Within PBE+D3(BJ), a freestanding sheet of Li2 O3 Te1 (C2/c, monoclinic) (1L) is found to have an energy of cleavage of 0.42 J/m^2.
Si5Ge3 (P-43m) was studied in GFN1-xTB (tight binding), where its enthalpy of mixing ΔH_mix with respect to pure Fd-3m silicon and Fd-3m germanium equals -67.57 meV/atom.
The (11-20) surface of MgInAlO4 (R3m) (4.9 Å film) was studied in DFT (PBEsol), where its surface energy per unit area equals 1.35 J/m^2.
Within DFT (r2SCAN), neutral v_As in Al1 As1 In1 Sb1 (R3m, rhombohedral) (28-atom supercell) is found to have a mean outward NN displacement Δr around the defect of 0.001 Å and a greatest distance moved by any host atom of 1.617 Å.